Within G0W0@ωB97X-D3(BJ)//ωB97X-D3(BJ), gaseous CuH(dmap) (name: (1-dimethylamino-2-propoxo)hydridocopper) (remark: not checked against measurements) is found to have a BE of occupied level 1 (levels counted from the highest, degeneracies grouped) of 8.8 eV, a BE of occupied level 2 (levels counted from the highest, degeneracies grouped) of 9.1 eV, a BE of occupied level 3 (levels counted from the highest, degeneracies grouped) of 9.5 eV, a BE of occupied level 4 (levels counted from the highest, degeneracies grouped) of 10.3 eV, a BE of occupied level 5 (levels counted from the highest, degeneracies grouped) of 10.8 eV and a BE of occupied level 6 (levels counted from the highest, degeneracies grouped) of 10.8 eV. Within G0W0@ωB97X-D3(BJ)//ωB97X-D3(BJ), gaseous NbFCl (name: chlorofluoroniobium) (remark: not checked against measurements) is found to have a BE of occupied level 1 (levels counted from the highest, degeneracies grouped) of 8.4 eV, a BE of occupied level 2 (levels counted from the highest, degeneracies grouped) of 8.9 eV, a BE of occupied level 3 (levels counted from the highest, degeneracies grouped) of 12.2 eV, a BE of occupied level 4 (levels counted from the highest, degeneracies grouped) of 12.8 eV, a BE of occupied level 5 (levels counted from the highest, degeneracies grouped) of 15.1 eV and a BE of occupied level 6 (levels counted from the highest, degeneracies grouped) of 15.9 eV. gaseous Ti(NH2)3 (name: triamidotitanium) was studied in G0W0@ωB97X-D3(BJ)//ωB97X-D3(BJ) (remark: not checked against measurements), where its BE of occupied level 1 (levels counted from the highest, degeneracies grouped) equals 6.7 eV, its BE of occupied level 2 (levels counted from the highest, degeneracies grouped) equals 9.4 eV, its BE of occupied level 3 (levels counted from the highest, degeneracies grouped) equals 9.6 eV, its BE of occupied level 4 (levels counted from the highest, degeneracies grouped) equals 12.5 eV, its BE of occupied level 5 (levels counted from the highest, degeneracies grouped) equals 13.2 eV and its BE of occupied level 6 (levels counted from the highest, degeneracies grouped) equals 15.9 eV. Within G0W0@ωB97X-D3(BJ)//ωB97X-D3(BJ), gaseous HfCl2(NH3) (name: amminedichlorohafnium) (remark: not checked against measurements; spin-contaminated) is found to have a BE of occupied level 1 (levels counted from the highest, degeneracies grouped) of 6.4 eV, a BE of occupied level 2 (levels counted from the highest, degeneracies grouped) of 11.4 eV, a BE of occupied level 3 (levels counted from the highest, degeneracies grouped) of 11.7 eV, a BE of occupied level 4 (levels counted from the highest, degeneracies grouped) of 12.1 eV, a BE of occupied level 5 (levels counted from the highest, degeneracies grouped) of 12.7 eV and a BE of occupied level 6 (levels counted from the highest, degeneracies grouped) of 14.1 eV. gaseous ReO3F (name: fluorotrioxorhenium) was studied in G0W0@ωB97X-D3(BJ)//ωB97X-D3(BJ) (remark: not checked against measurements), where its BE of occupied level 1 (levels counted from the highest, degeneracies grouped) equals 12.6 eV, its BE of occupied level 2 (levels counted from the highest, degeneracies grouped) equals 13.0 eV, its BE of occupied level 3 (levels counted from the highest, degeneracies grouped) equals 13.6 eV, its BE of occupied level 4 (levels counted from the highest, degeneracies grouped) equals 15.0 eV, its BE of occupied level 5 (levels counted from the highest, degeneracies grouped) equals 15.4 eV and its BE of occupied level 6 (levels counted from the highest, degeneracies grouped) equals 16.6 eV. gaseous MoCl2(NCMe) (name: (acetonitrile)dichloromolybdenum) was studied in G0W0@ωB97X-D3(BJ)//ωB97X-D3(BJ) (remark: not checked against measurements), where its BE of occupied level 1 (levels counted from the highest, degeneracies grouped) equals 8.6 eV, its BE of occupied level 2 (levels counted from the highest, degeneracies grouped) equals 9.4 eV, its BE of occupied level 3 (levels counted from the highest, degeneracies grouped) equals 9.9 eV, its BE of occupied level 4 (levels counted from the highest, degeneracies grouped) equals 11.7 eV, its BE of occupied level 5 (levels counted from the highest, degeneracies grouped) equals 12.1 eV and its BE of occupied level 6 (levels counted from the highest, degeneracies grouped) equals 12.1 eV. Within G0W0@ωB97X-D3(BJ)//ωB97X-D3(BJ), gaseous RuF4 (name: ruthenium tetrafluoride) (remark: not checked against measurements) is found to have a BE of occupied level 1 (levels counted from the highest, degeneracies grouped) of 13.0 eV, a BE of occupied level 2 (levels counted from the highest, degeneracies grouped) of 13.3 eV, a BE of occupied level 3 (levels counted from the highest, degeneracies grouped) of 13.9 eV, a BE of occupied level 4 (levels counted from the highest, degeneracies grouped) of 14.3 eV, a BE of occupied level 5 (levels counted from the highest, degeneracies grouped) of 14.7 eV and a BE of occupied level 6 (levels counted from the highest, degeneracies grouped) of 15.1 eV. gaseous TaCl5(NMe3) (name: pentachloro(trimethylamine)tantalum) was studied in G0W0@ωB97X-D3(BJ)//ωB97X-D3(BJ) (remark: not checked against measurements), where its BE of occupied level 1 (levels counted from the highest, degeneracies grouped) equals 10.6 eV, its BE of occupied level 2 (levels counted from the highest, degeneracies grouped) equals 11.1 eV, its BE of occupied level 3 (levels counted from the highest, degeneracies grouped) equals 11.2 eV, its BE of occupied level 4 (levels counted from the highest, degeneracies grouped) equals 11.3 eV, its BE of occupied level 5 (levels counted from the highest, degeneracies grouped) equals 11.3 eV and its BE of occupied level 6 (levels counted from the highest, degeneracies grouped) equals 12.1 eV. Within G0W0@ωB97X-D3(BJ)//ωB97X-D3(BJ), gaseous La(OMe)2 (name: dimethoxolanthanum) (remark: not checked against measurements) is found to have a BE of occupied level 1 (levels counted from the highest, degeneracies grouped) of 5.1 eV, a BE of occupied level 2 (levels counted from the highest, degeneracies grouped) of 9.9 eV, a BE of occupied level 3 (levels counted from the highest, degeneracies grouped) of 10.1 eV, a BE of occupied level 4 (levels counted from the highest, degeneracies grouped) of 13.8 eV, a BE of occupied level 5 (levels counted from the highest, degeneracies grouped) of 14.2 eV and a BE of occupied level 6 (levels counted from the highest, degeneracies grouped) of 14.9 eV. Within G0W0@ωB97X-D3(BJ)//ωB97X-D3(BJ), gaseous GeOI (name: iodooxogermanium) (remark: not checked against measurements) is found to have a BE of occupied level 1 (levels counted from the highest, degeneracies grouped) of 9.7 eV, a BE of occupied level 2 (levels counted from the highest, degeneracies grouped) of 10.3 eV, a BE of occupied level 3 (levels counted from the highest, degeneracies grouped) of 10.6 eV, a BE of occupied level 4 (levels counted from the highest, degeneracies grouped) of 11.4 eV, a BE of occupied level 5 (levels counted from the highest, degeneracies grouped) of 11.6 eV and a BE of occupied level 6 (levels counted from the highest, degeneracies grouped) of 11.9 eV. Within G0W0@ωB97X-D3(BJ)//ωB97X-D3(BJ), gaseous SiH2Et (name: ethyldihydridosilicon) (remark: not checked against measurements) is found to have a BE of occupied level 1 (levels counted from the highest, degeneracies grouped) of 8.3 eV, a BE of occupied level 2 (levels counted from the highest, degeneracies grouped) of 11.2 eV, a BE of occupied level 3 (levels counted from the highest, degeneracies grouped) of 11.4 eV, a BE of occupied level 4 (levels counted from the highest, degeneracies grouped) of 12.3 eV, a BE of occupied level 5 (levels counted from the highest, degeneracies grouped) of 13.1 eV and a BE of occupied level 6 (levels counted from the highest, degeneracies grouped) of 13.1 eV. Within G0W0@ωB97X-D3(BJ)//ωB97X-D3(BJ), gaseous SbHF2 (name: difluorohydridoantimony) is found to have a BE of occupied level 1 (levels counted from the highest, degeneracies grouped) of 11.0 eV.